DFT results

RuTiGe in Ima2 | DFT (r2SCAN) | elastic shear modulus: 93 GPa